{"formula": "amorphous InGaO_x (In/Ga = 1/1)", "case": "O vacancy holding one H (charge 0; as H on metal; the missing O was bonded to 1 In and 2 Ga; nearest metals In at 2.1 Å, Ga at 2.1 Å, Ga at 2.2 Å, Ga at 3.1 Å and In at 3.4 Å)", "xc": "HSE06 on r2SCAN geometries", "remark": "not checked against measurements; a learned potential made the glass; this form is never the stable one in HSE06", "rms width of the whole ESR spectrum from In, Ga and H hyperfine coupling [mT]": 641.2, "overall ESR hyperfine broadening from In, Ga and H nuclei (standard deviation σ, single dominant nucleus excluded) [mT]": 17.7, "normalized participation ratio of the spin density (~180-atom cell)": 0.022}
{"formula": "low-density non-crystalline InGaZnO4 (mass density 5.24 g/cm³)", "case": "O vacancy holding one H (charge 0; as H on metal; the missing O was bonded to 2 Ga and 1 Zn; nearest metals Ga at 1.8 Å, Ga at 1.8 Å, In at 3.0 Å, Zn at 3.1 Å and Zn at 4.0 Å)", "xc": "r²SCAN", "remark": "not checked against measurements; a learned potential made the glass; this form is never the stable one in HSE06", "rms width of the whole ESR spectrum from In, Ga and H hyperfine coupling [mT]": 729.7, "overall ESR hyperfine broadening from In, Ga and H nuclei (standard deviation σ, single dominant nucleus excluded) [mT]": 9.3, "normalized participation ratio of the spin density (~170-atom cell)": 0.020}
{"formula": "amorphous Ga-Zn oxide (Ga:Zn = 1:5)", "case": "O vacancy holding one H (charge 0; as H on metal; the missing O was bonded to 1 Ga and 2 Zn; nearest metals Ga at 1.8 Å, Zn at 1.9 Å, Zn at 1.9 Å, Zn at 3.2 Å and Zn at 3.3 Å)", "xc": "r²SCAN", "remark": "not checked against measurements; a learned potential made the glass; it may ionize in a larger cell; this form is never the stable one in HSE06", "rms width of the whole ESR spectrum from In, Ga and H hyperfine coupling [mT]": 134.6, "overall ESR hyperfine broadening from In, Ga and H nuclei (standard deviation σ, single dominant nucleus excluded) [mT]": 3.2, "normalized participation ratio of the spin density (~150-atom cell)": 0.030}
{"formula": "amorphous InGaO_x (In/Ga = 1/2)", "case": "O vacancy holding one H (charge 0; as H on metal; the missing O was bonded to 1 In and 2 Ga; nearest metals Ga at 1.8 Å, Ga at 1.9 Å, In at 2.5 Å, In at 3.3 Å and Ga at 3.4 Å)", "xc": "HSE06 on r2SCAN geometries", "remark": "not checked against measurements; a learned potential made the glass; this form is never the stable one in HSE06", "rms width of the whole ESR spectrum from In, Ga and H hyperfine coupling [mT]": 118.0, "overall ESR hyperfine broadening from In, Ga and H nuclei (standard deviation σ, single dominant nucleus excluded) [mT]": 74.8, "normalized participation ratio of the spin density (~180-atom cell)": 0.039}